DFT results

| formula | case | theory | remark | initial-state Ga 1s core-level shift (CLS) from the mean Ga binding energy in the defect-free film [eV] | Ga 1s binding energy shift without final-state effects, relative to the same atom in the absence of the defect [eV] |
|---|---|---|---|---|---|
| amorphous InGaZnO4 of low density (4.75 g/cm³) | Ga atom (neighbours O at 1.84, 1.88 and 1.92 Å; H at 1.53 Å; nearest metal In at 2.99 Å; 1.53 Å from the defect) at an O vacancy holding one H (charge -1; as H on metal; the missing O was bonded to 1 In, 1 Ga and 1 Zn; nearest metals In at 2.0 Å, Zn at 2.0 Å, Ga at 2.0 Å, Ga at 3.0 Å and Zn at 3.7 Å) | r2SCAN | not checked against measurements; a learned potential made the glass; it may ionize in a larger cell; metals trap two of the electrons, and in HSE06 such forms are almost never as stable as charge +1; without the cell's charged background, about 0.2 eV higher per unit of positive charge; with the core hole its sign may differ | -0.10 | -0.20 |